Calculated properties

We ran DFT-PBEsol on interstitial C in cubic diindium trioxide (q = +4) and found that its on-site force constant of C (softest direction) is 20.3 eV/Å², its on-site force constant of C (intermediate direction) is 69.3 eV/Å² and its on-site force constant of C (stiffest direction) is 72.8 eV/Å².